Formula, System, Theory, Remark, Result
"Ru(0001), with a quarter layer of O in hcp hollows (2×2)", "C atom (bonded to 3 H and N; one of 8 alike) of intact adsorbed Mo(NMe2)4, coverage 0.99 per nm²", r2SCAN+rVV10, "partly dissociated, with a bond stretched by over 18%", shortest bond length C-H 1.08 Å; longest bond length C-H 1.10 Å; bond length C-N 1.48 Å; height above the adsorbate-free surface's top heavy atom 1.9 Å
bare RuAl(110), "C atom (bonded to 3 H and C) of intact adsorbed HNEtMe, coverage 1.00 per nm²", r2SCAN+rVV10, -, shortest bond length C-H 1.09 Å; longest bond length C-H 1.11 Å; bond length C-C 1.51 Å; height above the adsorbate-free surface's top heavy atom 3.1 Å
"bare NiSi(010), in the setting Pnma, whose b is the shortest axis", "C atom (bonded to 3 H, and to Ni of the surface) of intact adsorbed InMe3, coverage 0.89 per nm²", r2SCAN+rVV10, "the thin slab distorts; the surface is metastable, as it has a lower form; partly dissociated, with a bond stretched by over 18%; at best metastable, as a reacted form is lower", shortest bond length C-H 1.09 Å; longest bond length C-H 1.10 Å; bond length C-Ni (to the surface) 2.04 Å; height above the adsorbate-free surface's top heavy atom 2.2 Å
α-quartz SiO2(0001) with 9.7 geminal silanols per nm², "C atom (in C12H33HfN4; bonded to 2 H, N and C; C-N 1.45 Å, C-C 1.53 Å; one of 3 alike) of reacted Hf(NEtMe)4 (turned into C12H33HfN4 (with H from the slab, on O)), coverage 0.70 per nm²", r2SCAN+rVV10, other products may be lower, shortest bond length C-H 1.09 Å; longest bond length C-H 1.10 Å; height above the adsorbate-free surface's top heavy atom 5.5 Å
adsorbate-free W(110), "C atom (in C4H10Ga; bonded to 2 H, C and Ga, and to W of the surface) of reacted GaEt3 (split into C4H10Ga (on W) and C2H5 (on W)), 0.88 nm⁻² coverage", r2SCAN+rVV10, other products may be lower, shortest bond length C-H 1.10 Å; longest bond length C-H 1.11 Å; bond length C-C 1.52 Å; bond length C-Ga 2.06 Å; bond length C-W (to the surface) 2.64 Å; height above the adsorbate-free surface's top heavy atom 2.7 Å
adsorbate-free Al(111), "C atom (bonded to 3 H and C) of intact adsorbed acetic acid, 0.91 nm⁻² coverage", r2SCAN+rVV10, -, shortest bond length C-H 1.09 Å; longest bond length C-H 1.10 Å; bond length C-C 1.50 Å; height above the adsorbate-free surface's top heavy atom 3.3 Å
"hydroxylated monoclinic HfO2(-111) surface (2.3 terminal OH/nm², 2.3 bridging OH/nm²)", "C atom (bonded to 2 H and 2 C; 2.4 Å above the adsorbate-free surface's top heavy atom; one of 3 alike) of intact adsorbed HexSH, 0.76 nm⁻² coverage", r2SCAN+rVV10, -, shortest bond length C-H 1.09 Å; longest bond length C-H 1.10 Å; shortest bond length C-C 1.52 Å; longest bond length C-C 1.53 Å
adsorbate-free Mo(110), "C atom (in C8H10O2Ru; bonded to 2 H, C and Ru; one of 2 alike) of reacted tricarbonyl(2,3-dimethylbutadiene)ruthenium (split into C8H10O2Ru (on Mo) and CO (on Mo)), 0.89 nm⁻² coverage", r2SCAN+rVV10, other products may be lower, shortest bond length C-H 1.08 Å; longest bond length C-H 1.09 Å; bond length C-C 1.43 Å; bond length C-Ru 2.25 Å; height above the adsorbate-free surface's top heavy atom 3.1 Å
clean (100) surface of germanium with p(2×2) ordering of buckled dimers, "C atom (in C9H24HfN3; bonded to 2 H, N and C; one of 3 alike) of the adsorbed product of the step Hf(NEtMe)4 → Hf(NEtMe)3* + NEtMe*, 0.78 nm⁻² coverage", r2SCAN+rVV10, the product may have lower forms, shortest bond length C-H 1.09 Å; longest bond length C-H 1.10 Å; bond length C-N 1.49 Å; bond length C-C 1.52 Å; height above the adsorbate-free surface's top heavy atom 2.2 Å
amorphous Al2O3 with 7.2 OH groups/nm², "C atom (in C12H31N4W; bonded to 3 H and N; 0.9 Å above the adsorbate-free surface's top heavy atom) of reacted W(NtBu)2(NMe2)2 (turned into C12H31N4W (with H from the slab, on O)), 0.45 nm⁻² coverage", r2SCAN+rVV10, "one small patch, and a learned potential made the glass; the surface is metastable, as it has a lower form; other products may be lower", shortest bond length C-H 1.09 Å; longest bond length C-H 1.10 Å; bond length C-N 1.47 Å
bare InP(110), "C atom (in C6H18HfN3; bonded to 3 H and N; one of 6 alike) of the adsorbed product of the step Hf(NMe2)4 → Hf(NMe2)3* + NMe2*, coverage 0.68 per nm²", r2SCAN+rVV10, the product may have lower forms, shortest bond length C-H 1.09 Å; longest bond length C-H 1.10 Å; bond length C-N 1.45 Å; height above the adsorbate-free surface's top heavy atom 3.5 Å
β-Si3N4 (0001) facet functionalized with NH2 at 6.0/nm² and NH at 6.0/nm², "C atom (bonded to 3 H and C; one of 3 alike) of intact adsorbed AlEt3, 0.67 nm⁻² coverage", r2SCAN+rVV10, -, shortest bond length C-H 1.09 Å; longest bond length C-H 1.10 Å; bond length C-C 1.54 Å; height above the adsorbate-free surface's top heavy atom 2.8 Å
Ir(111) with one fcc-bound O atom per four top-layer Ir atoms (2×2 periodicity), "C atom (in C2H5Zn; bonded to 3 H and C) of reacted ZnEt2 (split into C2H5Zn (on Ir) and C2H5 (on Ir)), 0.98 nm⁻² coverage", r2SCAN+rVV10, other products may be lower, shortest bond length C-H 1.09 Å; longest bond length C-H 1.10 Å; bond length C-C 1.53 Å; height above the adsorbate-free surface's top heavy atom 2.5 Å
clean Si-Co-Si trilayer-terminated CoSi2(111), "C atom (bonded to 3 H and C; C-C 1.52 Å) of intact adsorbed acetylacetone (enol), 0.91 nm⁻² coverage", r2SCAN+rVV10, -, shortest bond length C-H 1.09 Å; longest bond length C-H 1.10 Å; height above the adsorbate-free surface's top heavy atom 2.5 Å
gaseous tris(tert-butyl)gallium (Ga(tBu)3), "C atom (bonded to 3 H and C; one of 9 alike), molecule in isolation", r2SCAN+rVV10, -, shortest bond length C-H 1.09 Å; longest bond length C-H 1.10 Å; bond length C-C 1.53 Å
"bare Si(100), with buckled dimers (p(2×2))", "C atom (in C2H6N; bonded to 3 H and N; one of 2 alike) of reacted SiH(NMe2)3 (split into C4H13N2Si (on Si) and C2H6N (on Si)), coverage 0.85 per nm²", r2SCAN+rVV10, other products may be lower, shortest bond length C-H 1.09 Å; longest bond length C-H 1.11 Å; bond length C-N 1.45 Å; height above the adsorbate-free surface's top heavy atom 1.5 Å